{"formula": "SiMe2(NMe2)2 adsorbed on TiN(111), with a full layer of O in the places of the next N", "case": "coverage 1.08 per nm², intact", "xc": "rev-vdW-DF2", "remark": "not checked against measurements; an idealized termination; a bond of the surface opens", "E_slab+ads − E_slab − E_ads,free [eV]": -1.33}